Simulation summary

crystal; symmetry; method; gap slope with pressure [meV/GPa]; calculated gap slope with log volume [eV]; calculated least direct gap slope with log volume [eV]; hydrostatic bulk modulus [GPa]
Zr2ON2; P1, triclinic; r2SCAN; -2.8; 0.59; 0.01; 212